Crystal; Space group; System; Method; Remark; Result
diamond cubic Si; Fd-3m; Pt on Si's site next to interstitial O, net spin 0 μB at charge 0 and 1 μB at charge -1; DD-r2SCAN; such values missed their lab check; "vertical emission energy for recombination of a conduction band electron with the defect in charge state 0 0.16 eV; vertical photoionization energy for electron emission from charge state -1 0.38 eV; vertical emission energy for radiative capture of a hole by the defect in charge state -1 0.77 eV; vertical optical ionization energy, hole to the valence band, initial charge state 0 0.99 eV"
elementary step CH2CH(CH2)NC(CH3)NC(CH2)CH2* + * → CH3CNCH(CH2)CH2* + CH2C(CH2)N* on Al-terminated NiAl(100); -; -; harmonic transition-state theory on r2SCAN+rVV10//rev-vdW-DF2; the same calculation in rev-vdW-DF2 missed its lab check on barriers; "200 °C forward rate constant, log10(k/s⁻¹) 2.4; 300 °C forward rate constant, log10(k/s⁻¹) 4.2; 400 °C forward rate constant, log10(k/s⁻¹) 5.5; log10 of the reverse rate constant in s⁻¹ at 300 °C, per site at unit coverages -3.5"
aqueous cleavage of the Ge-O bond of Ge(OH)3-OSiH3 (a cluster model of SiGe's oxide) by oxalic acid; -; 3 additional explicit waters, etchant concentration 1 mol/L, associative mechanism, alternative to the lowest-energy path located; ωB97M-V/C-PCM//B3LYP-D4; this method missed its lab check; Gibbs free energy barrier at 25 °C (largest rise from the reactants or any preceding minimum) 61.0 kJ mol⁻¹
pristine Ir(111); -; ordered monolayer of the alcohol C4H10O (R-OH → RO* + ½ H2, R = butyl), 5.24 molecules per square nanometre, with 1 in the computational cell; r2SCAN+rVV10 on rev-vdW-DF2 geometries; not checked against measurements; substrate work function before coating 5.64 eV
reaction TiCpCl3* → Ti(cyclo[CCHCHCHCH])Cl3* + H* on Al-terminated γ-TiAl(110) precovered with 6.6 H per nm²; -; surface cell area 1.37 nm²; RPBE//rev-vdW-DF2; "the layer has a lower arrangement that the search missed; counts from the reactant's rearranged layer; the top may be too high, as its layer is in a higher form than the reactant's"; TS energy vs. gas-phase reactant 0.93 eV
InP (indium(III) phosphide); F-43m; Se_P at the P core of the 90° Shockley partial dislocation, Burgers vector 1/6⟨112⟩, line along ⟨110⟩, glide plane (111), core structure: glide set, with the double-period reconstruction, one defect per 16.7 Å of line; HSE06 on r2SCAN geometries; "not checked against measurements; includes the potential of a charged line, which depends on the cell"; "+1/-1 charge-state transition energy at the dislocation core, referenced to the bulk valence band edge 0.82 eV; -1/-3 charge-state transition energy at the dislocation core, referenced to the bulk valence band edge 1.32 eV"
elementary step HCOOH* → COOH* + H* on (CH3)3CN-covered Mo(110) with 1.7 preadsorbed (CH3)3CN per nm²; -; surface cell area 1.75 nm²; RPBE//rev-vdW-DF2; any barrier to entering the layer is left out; TS energy vs. gas-phase reactant -0.44 eV
additional F atom in a-Ta50Si20N30; -; zero-point energy omitted, average of the model structures; PBEsol on rescaled r2SCAN geometries; "not checked against measurements; for H in metallic glasses such barriers are mostly above the measured ones; a learned potential made the glass"; energy barrier to permeation per permeating atom measured from gas-phase F2 -0.64 eV